Computed values

Task: estimate the r2SCAN ΔSCF on r2SCAN+rVV10 geometries result for a surface Ru atom (bonded to 6 Al and 4 Ru, and to I of the adsorbate; 0.1 Å above the adsorbate-free surface's top heavy atom; one of 4 alike) beside intact adsorbed SiI4 on RuAl(110) (clean surface) (adsorbate coverage of 1.00 per nm²) (remark: its lab check passed, but had no case like this; at best metastable, as a reacted form is lower).
Answer: Ru 3d5/2 binding energy shift relative to the substrate peak -0.03 eV, initial-state Ru 3d5/2 chemical shift referenced to the substrate signal 0.10 eV and screening component of the substrate-referenced ruthenium 3d5/2 binding-energy shift -0.13 eV